r2SCAN+rVV10 predicts that the reaction Ge-O + CH3OH → Ge-OCH3 + H-O of one molecule with one Ge-O bond in amorphous GeO₂ network (at one typical 1.74 Å bond of the attacked GeO4 unit, leaving O shared by 2 Ge with a bond angle of 126°, product-state values) (remark: a learned potential made the glass) has a separation between the Ge under attack and the departing O of 3.05 Å, a Ge(attacked)–O(molecule) distance of 1.76 Å, an interatomic distance between the reacting molecule's O and the migrating H of 3.44 Å and a leaving O–transferred H separation of 0.98 Å.